First-principles data

Formula & Space group & System & Theory & Remark & Result \\
\hline
amorphous mixed oxide of indium, gallium and zinc in the atomic proportions 1:4:1 & - & In atom (bonded to 5 O; 2.01 Å from the defect) at an O vacancy (charge 0; the missing O was bonded to 1 In and 2 Ga; nearest metals Ga at 1.6 Å, Ga at 1.7 Å, In at 2.0 Å, Ga at 3.0 Å and Ga at 3.3 Å) & HSE06 on r2SCAN geometries & such values missed their lab check, which had only other elements; a learned potential made the glass; the sign means little, as η is near 1 & C_Q(¹¹⁵In) -181 MHz \\
gas-phase EI fragmentation pathway CFClBrI + e⁻ → CFBrI + Cl⁺ + 2e⁻ & - & - & B2GP-PLYP-D3(BJ)//ωB97X-D3(BJ) & this method's mean absolute error is over its lab check's limit & E$_{th}$ (thermochemical, 0 K) 15.95 eV \\
gas-phase dissociative electron attachment e⁻ + WO(OMe)2 → WO(OMe)⁻ + OCH3 & - & - & ωB97M-V//ωB97X-D3(BJ) & not checked against measurements; a ground state's spin is unsure & E$_{th}$ (thermochemical, 0 K) 3.40 eV \\
asymmetric 35.4° grain boundary (1 -4 1)/(-11 -4 5) (Σ27) in CsCl-type RuAl & - & - & r2SCAN + Landauer transport & this method missed its lab check on pure metals' clean boundaries; a form of nearly equal energy has another resistance & areal resistance 1.66 fΩ m²; average reflection probability R for electrons incident from the (1 $\bar{4}$ 1) grain 68.2 %; average reflection probability R for electrons incident from the ($\bar{1}$1 $\bar{4}$ 5) grain 69.4 %; Landauer conductance per unit area 0.4156 ×10¹⁵ S/m² \\
copper & Fm$\bar{3}$m & Al solute atom at the (111) surface, with respect to substitutional Al on a mid-terrace top-layer Cu site, unreconstructed stepped (332) surface with 11.7 Å wide terraces separated by close-packed, {111}-microfaceted B steps, one Al every 7.6 Å along the step direction & r2SCAN+rVV10 on rescaled PBEsol geometries & not checked against measurements; sensitive to the k-mesh & substitutional site energy at a step-edge Cu position 0.05 eV; site energy for substitution of a top-layer Cu atom at the foot of the step 0.15 eV; site energy of the solute adsorbed at the step, with a bulk reservoir for the extra copper atom 0.54 eV; relative energy of the adatom-on-terrace configuration (additional Cu atom taken at the bulk energy per atom) 1.31 eV \\
YNiGa$_2$ & Cmcm & structure optimized with r2SCAN, axes chosen so that b > c > a & r2SCAN with spin–orbit coupling + Boltzmann transport with a constant mean free path & the same calculation in r2SCAN missed its lab check; so anisotropic that a polycrystal's value can lie far from the mean & low-field Hall coefficient R$_0$ for H ∥ a at T = 295 K 0.023 ×10⁻¹⁰ m³/C; ordinary R$_H$ at 295 K (H ∥ b, low-field limit, negative if electron-like) 4.73 ×10⁻¹⁰ m³/C; low-field ordinary R$_H$ (295 K, H ∥ c) 2.70 ×10⁻¹⁰ m³/C; ordinary Hall coefficient R$_0$ in the weak-field limit at 295 K, averaged over directions (negative for electron-like carriers) 2.49 ×10⁻¹⁰ m³/C \\
magnesia & Fm$\bar{3}$m & complex formed by a missing magnesium atom and a missing magnesium atom (V$_{Mg}$–V$_{Mg}$), charge -2, spin 1, about D2h symmetry & PBEsol on HSE06 geometries & - & total spin-up minus spin-down population of the Mg atoms -0.01 electrons; total spin-up minus spin-down population of the O atoms 2.01 electrons \\
metallic rhodium & Fm$\bar{3}$m & Nb_Rh at the (111) intrinsic stacking fault & PBEsol on r2SCAN geometries & not checked against measurements & E$_{seg}$ at the site nearest the fault plane, negative for binding -0.190 eV \\
gas-phase reaction SiCl2(OiPr)2 → SiCl(OiPr)2 + Cl & - & - & a collision-limit estimate on CCSD(T)//PBE0-D3(BJ) & not checked against measurements & log10 of an upper bound on the high-pressure rate constant in s⁻¹ at 200 °C -35.2; log10 of an upper bound on the high-pressure rate constant in s⁻¹ at 300 °C -25.9; log10 of an upper bound on the high-pressure rate constant in s⁻¹ at 400 °C -19.4 \\
a 6-atom Ag cluster on a free monolayer of MoS2, with one top S in 16 missing & - & lowest form found, unreacted with the surface & PBEsol & the same calculation in r2SCAN+rVV10 missed its lab check & energy per atom above the bulk-metal reference 0.99 eV; energy released per atom on forming the adsorbed cluster from free gas-phase atoms (positive if exothermic) 2.10 eV \\
rock-salt ZnO doped with 8.33 at.% Mg (cation basis) & - & cell and ions relaxed to zero stress, single Zn$_{44}$Mg$_4$O$_{48}$ SQS cell & PBEsol & the same calculation in r2SCAN+rVV10 missed its lab check & relative energy with respect to the wurtzite phase 187.0 meV per formula unit \\
monoclinic HfO$_2$($\bar{1}$11) hydroxylated with 2.3 terminal OH, 2.3 bridging OH and 2.3 H$_2$O per nm² & - & etch step *Hf + *OH + HBr(g) → *Hf-Br + H2O(g) (HBr turning OH into H2O), 1.31 nm² slab cell & ωB97M-V//r2SCAN+rVV10 & not checked against measurements; no saddle was found & overall energy barrier, desorption included (largest energy rise from any state to any later state) 1.12 eV \\
HF-induced splitting of SiF$_3$-OSi(OSiH$_3$)$_3$ (SiO$_2$ model cluster) at its Si–O bond under aqueous conditions & - & 3 extra explicit H2O, [etchant] = 1 M, associative pathway & r2SCAN-D4/SMD//B3LYP-D4 & this method missed its lab check & overall free-energy barrier ΔG‡ (25 °C, largest climb from the reactants or any earlier minimum) 32.1 kJ mol⁻¹; log10 of the per-bond transition state theory rate in s⁻¹ at 25 °C in 1 M etchant 7.2 \\
HF-induced splitting of SiH$_2$(GeH$_3$)-GeH$_3$ (SiGe model cluster) at its Si–Ge bond under aqueous conditions & - & 3 extra explicit H2O, [etchant] = 1 M, associative pathway & PBE0-D3(BJ)/SMD//B3LYP-D4 & this method missed its lab check; the change with temperature is unreliable; ωB97M-V's barriers for Ge and SiGe are far above those from measured etch rates & log10 of the per-bond transition state theory rate in s⁻¹ at 80 °C in 1 M etchant -2.4 \\
amorphous Ga2O3 & - & O atom (bonded to 3 Ga; 3.66 Å from the defect) at interstitial H (charge -1; as a hydroxyl; nearest metals Ga at 2.4 Å, Ga at 2.5 Å, Ga at 2.5 Å, Ga at 2.6 Å and Ga at 2.7 Å) & r²SCAN & not checked against measurements; a learned potential made the glass; metals trap two of the electrons, and in HSE06 such forms are almost never as stable as charge +1; includes a lasting rearrangement of the glass; without the cell's charged background, about 0.2 eV higher per unit of positive charge; with the core hole its sign may differ & O 1s XPS binding energy shift (initial-state approximation) referenced to the mean of all O sites in the defect-free film -0.11 eV; ΔE$_B$(O 1s, initial state) with respect to the same site in the defect-free cell -0.36 eV \\
Al(NMe2)3 adsorbed on Si0.5Ge0.5(100)-(2×1), with one H on each dimer atom & - & 0.82 intact molecules per nm² & ωB97M-V//r2SCAN+rVV10 & not checked against measurements; one random arrangement of the alloy; counts from the monomer, though the vapour can be largely dimers; at best metastable, as a reacted form is lower in r2SCAN+rVV10 & energy of adsorption, negative when adsorption is favorable -0.73 eV \\